Simulation summary

When the reaction Mo(N(CH3)2)2* → Mo(CH3NCH2)(N(CH3)2)* + H* on Si-terminated tetragonal MoSi2(112) is calculated with harmonic transition-state theory on r²SCAN+rVV10//rev-vdW-DF2 (remark: the same calculation in rev-vdW-DF2 missed its lab check on barriers; the barrier may be too low, as DFT didn't follow the whole path), the log10 k_fwd (s⁻¹) at 200 °C is 6.4, the log10 k_fwd (s⁻¹) at 300 °C is 7.5, the log10 k_fwd (s⁻¹) at 400 °C is 8.2 and the log₁₀(k_−1/s⁻¹), reverse step, per site with θ = 1 for each reacting adsorbate, T = 300 °C is 7.6.
When the reaction Mo(C2H4)F4* → MoF4* + C2H4* on Mo(110) is calculated with harmonic transition-state theory on RPBE//rev-vdW-DF2 (remark: the saddle has no imaginary mode on a rigid slab), the log10 k_fwd (s⁻¹) at 200 °C is 4.0, the log10 k_fwd (s⁻¹) at 300 °C is 5.6, the log10 k_fwd (s⁻¹) at 400 °C is 6.7 and the log₁₀(k_−1/s⁻¹), reverse step, per site with θ = 1 for each reacting adsorbate, T = 300 °C is 1.0.
We ran harmonic transition-state theory on optB88-vdW//rev-vdW-DF2 on the fragmentation Ta(NH2)(HF)F2(a) → Ta(NH2)F2(a) + HF(a) on (10-11)-oriented ε-TaN with nitrogen termination (remark: the same calculation in rev-vdW-DF2 missed its lab check on barriers; a reactant or product has no intact minimum) and found that its log10 k_fwd (s⁻¹) at 200 °C is 12.0, its log10 k_fwd (s⁻¹) at 300 °C is 12.3 and its log10 k_fwd (s⁻¹) at 400 °C is 12.5.
We ran harmonic transition-state theory on rev-vdW-DF2 on the reaction Ru(chd)(CO)3* → Ru(cyclo[CH2CHCHCHCHCH])(CO)3* + H* on Ru(0001) precovered with 10.1 O per nm² (1.59 nm² cell, chd: 1,3-cyclohexadiene) (remark: this method missed its lab check on clean surfaces' barriers) and found that its log10 k_fwd (s⁻¹) at 200 °C is 4.5, its log10 k_fwd (s⁻¹) at 300 °C is 6.7, its log10 k_fwd (s⁻¹) at 400 °C is 8.2, its log₁₀(k_−1/s⁻¹), reverse step, per site with θ = 1 for each reacting adsorbate, T = 300 °C is 4.7 and its log10 of the probability of reaction per impinging gas molecule at 300 °C, provided the layer does not block it is -2.0.
When the reaction Ir(acac)3* + O* → Ir(CH3C(O)CC(CH3)O)(acac)2* + OH* on Ir(111) (acac: acetylacetonate) is calculated with harmonic transition-state theory on RPBE//rev-vdW-DF2 (remark: the barrier may be far too high, as the path may not begin at the reactant's lowest pose), the log10 of the forward rate coefficient in s⁻¹ per surface site at 200 °C, for unit coverages of the reactants is 2.3, the log10 of the forward rate coefficient in s⁻¹ per surface site at 300 °C, for unit coverages of the reactants is 4.3, the log10 of the forward rate coefficient in s⁻¹ per surface site at 400 °C, for unit coverages of the reactants is 5.7 and the log₁₀(k_−1/s⁻¹), reverse step, per site with θ = 1 for each reacting adsorbate, T = 300 °C is 6.4.
We ran harmonic transition-state theory on r²SCAN+rVV10//rev-vdW-DF2 on the dissociation of adsorbed Mo(NH2)F6 into adsorbed Mo(NH2)F5 and F on Mo/N-terminated β-Mo2N(001) (remark: the same calculation in rev-vdW-DF2 missed its lab check on barriers; may include the slab's own magnetism; the program warned about an electronic state) and found that its log10 k_fwd (s⁻¹) at 200 °C is 12.1, its log10 k_fwd (s⁻¹) at 300 °C is 12.4, its log10 k_fwd (s⁻¹) at 400 °C is 12.5 and its log₁₀(k_−1/s⁻¹), reverse step, per site with θ = 1 for each reacting adsorbate, T = 300 °C is 2.2.
When the reaction Co(tmeda)Cl2* → Co(CH3N(CH2)CH2CH2N(CH3)CH3)Cl2* + H* on Co/Si-terminated CoSi(100) (tmeda: tetramethylethylenediamine) is calculated with harmonic transition-state theory on optB88-vdW//rev-vdW-DF2 (remark: the same calculation in rev-vdW-DF2 missed its lab check on barriers; the barrier may be far too high, as the path may not begin at the reactant's lowest pose), the log10 k_fwd (s⁻¹) at 200 °C is 1.9, the log10 k_fwd (s⁻¹) at 300 °C is 4.1, the log10 k_fwd (s⁻¹) at 400 °C is 5.6, the log₁₀(k_−1/s⁻¹), reverse step, per site with θ = 1 for each reacting adsorbate, T = 300 °C is 7.5 and the base-10 logarithm of the reactive sticking coefficient at 300 °C is 0.0.
When splitting of chemisorbed SiCl2F into adsorbed SiClF and a chlorine adatom on Si-terminated NbSi2(10-12) is calculated with harmonic transition-state theory on rev-vdW-DF2 (remark: this method missed its lab check on barriers), the log10 k_fwd (s⁻¹) at 200 °C is 11.1, the log10 k_fwd (s⁻¹) at 300 °C is 11.4, the log10 k_fwd (s⁻¹) at 400 °C is 11.5 and the log₁₀(k_−1/s⁻¹), reverse step, per site with θ = 1 for each reacting adsorbate, T = 300 °C is 8.4.